Calculations on In3Ga4As3Sb4 [#160] (uniaxial [0001] strain of +3%, laterally clamped) with MACE-MPA-0+D3(BJ) (machine-learned potential) yield an E_strained − E_unstrained of 7.680 meV per atom and a longitudinal stress in uniaxial tension (+) or compression (−) of 2.785 GPa. With GFN1-xTB (tight binding), we obtain for the lead tin telluride Pb4SnTe5 [#12] (ε_biax = +1% in the (100) plane) an E_strained − E_unstrained of 1.839 meV per atom and an average in-plane stress (σxx + σyy)/2 (tensile > 0) of 0.986 GPa.